Simulation summary

Ta2Nb3Fe (space group Cmmm, No. 65) by DFT-r2SCAN → electrons per atom (filled shells, Ta 5d) 4.0, band centre from the Fermi level (filled shells, Ta 5d) -1.92 eV, electrons per atom (filled shells, Nb 4d) 4.3, band centre from the Fermi level (filled shells, Nb 4d) -1.91 eV, electrons per atom (filled shells, Fe 3d) 6.7, band centre from the Fermi level (filled shells, Fe 3d) -2.13 eV
NaLi2SbCl8 (space group P-1) by r2SCAN+rVV10 → electrons per atom (filled shells, Sb 5s) 1.3, band centre from the valence band top (filled shells, Sb 5s) -10.71 eV, electrons per atom (filled shells, Sb 5p) 2.2, electrons per atom (filled shells, Cl 3p) 5.5, band centre from the valence band top (filled shells, Cl 3p) -1.82 eV
Ta2V3Cu (space group P6_3/mmc, No. 194) by DFT-r2SCAN → electrons per atom (filled shells, Ta 5d) 4.1, band centre from the Fermi level (filled shells, Ta 5d) -1.91 eV, electrons per atom (filled shells, V 3d) 4.0, band centre from the Fermi level (filled shells, V 3d) -1.62 eV, electrons per atom (filled shells, Cu 3d) 9.5, band centre from the Fermi level (filled shells, Cu 3d) -3.91 eV
PrEr3S6 (space group P21/m) by DFT-r2SCAN → electrons per atom (filled shells, Pr 5d) 1.8, electrons per atom (filled shells, Er 5d) 1.8, electrons per atom (filled shells, S 3p) 4.7, band centre from the valence band top (filled shells, S 3p) -2.21 eV
ordered Cs0.5Li0.5AmO2 (space group Cmcm, No. 63) by DFT-r2SCAN → electrons per atom (filled shells, O 2p) 4.9, band centre from the Fermi level (filled shells, O 2p) -3.85 eV
Ca2YMgTe4 (space group P2/m, No. 10) by r2SCAN+rVV10 → electrons per atom (filled shells, Y 4d) 2.2, electrons per atom (filled shells, Te 5s) 1.8, band centre from the Fermi level (filled shells, Te 5s) -12.59 eV, electrons per atom (filled shells, Te 5p) 5.1, band centre from the Fermi level (filled shells, Te 5p) -4.17 eV
Pr2Be2GeO7 (space group P-421m) by DFT-r2SCAN → electrons per atom (filled shells, O 2p) 5.0, band centre from the valence band top (filled shells, O 2p) -2.08 eV
Mg3MnTa2N6 (space group C2/m, No. 12) by DFT-r2SCAN → electrons per atom (filled shells, Mn 3d) 5.3, band centre from the Fermi level (filled shells, Mn 3d) -2.86 eV, electrons per atom (filled shells, Ta 5d) 2.7, band centre from the Fermi level (filled shells, Ta 5d) -5.30 eV, electrons per atom (filled shells, N 2p) 4.5, band centre from the Fermi level (filled shells, N 2p) -4.25 eV
LaOsN3 (space group P2_1/c, No. 14) by DFT-r2SCAN → electrons per atom (filled shells, La 5d) 1.3, band centre from the valence band top (filled shells, La 5d) -4.40 eV, electrons per atom (filled shells, La 4f) 0.2, band centre from the valence band top (filled shells, La 4f) -3.00 eV, electrons per atom (filled shells, Os 5d) 5.4, band centre from the valence band top (filled shells, Os 5d) -5.67 eV
C12H12BN8Tl (space group P-1, No. 2) by r2SCAN+rVV10 → electrons per atom (filled shells, C 2p) 2.7, band centre from the valence band top (filled shells, C 2p) -4.86 eV, electrons per atom (filled shells, N 2p) 3.6, band centre from the valence band top (filled shells, N 2p) -4.57 eV, electrons per atom (filled shells, H 1s) 0.7, band centre from the valence band top (filled shells, H 1s) -6.59 eV
C28H38Br2Cu2N2P2PtS2 (space group P-1) by r2SCAN+rVV10 → electrons per atom (filled shells, S 3p) 3.8, band centre from the valence band top (filled shells, S 3p) -3.24 eV, electrons per atom (filled shells, Br 4p) 5.6, band centre from the valence band top (filled shells, Br 4p) -2.80 eV
tetragonal YOF (space group P4/nmm) by DFT-r2SCAN → electrons per atom (filled shells, Y 4d) 1.1, band centre from the valence band top (filled shells, Y 4d) -2.34 eV, electrons per atom (filled shells, O 2p) 4.9, band centre from the valence band top (filled shells, O 2p) -1.34 eV, electrons per atom (filled shells, F 2p) 5.6, band centre from the valence band top (filled shells, F 2p) -3.30 eV